Simulation summary

r²SCAN gives SrCr2C2 (strontium chromium carbide) (I4/mmm) (remark: without LO-TO splitting) an ω_max(Γ) of 572 1/cm.
PET-OMat-S (machine-learned potential) predicts that Mg2Pd2Sn intermetallic (Immm) (remark: without LO-TO splitting) has an ω_max(Γ) of 287 1/cm.
GAM predicts that Li3 Se2 Ta1 Te2 (Cmm2) (remark: without LO-TO splitting) has an ω_max(Γ) of 330 1/cm.
BLYP gives Sc2CuIn intermetallic (P4/mmm) (remark: without LO-TO splitting) an ω_max(Γ) of 210 1/cm.